DFT results

Compound & Space group & Functional & Calculated band gap Eg [eV] \\
\hline
tetragonal Nb4AlB & P4/mcc & DFT-PBEsol & 0.00 \\
cubic TiNbMoCu & F-43m & HISS & 0.00 \\